With ωB97X-D3(BJ), we obtain for gaseous HfCl3(NiPr2)⁻ (doublet, anion of: trichloro(diisopropylamido)hafnium) a Hirshfeld spin population on the diisopropylamido ligand of 0.10.